Simulation summary

a freestanding Hf0.5Zr0.5O2 membrane with (100) faces and 6 cation layers, derived from the polar oIII polymorph (Pca2_1) (polar axis c, Hf and Zr in alternate planes, 1×2 cell, bare, doped with 1 Ge for Hf per 51 Å² cell, dopants in the outermost cation layer at the face with the lower vacuum level before doping) was studied in r²SCAN+rVV10 (remark: not checked against measurements; the doped film is only metastable), where its energy of solution of germanium from rutile GeO2, forming monoclinic HfO2 equals -0.571 eV per Ge and its ΔE_vac(doped) − ΔE_vac(undoped), both taken as the originally higher-E_vac face minus the originally lower one equals 0.07 eV.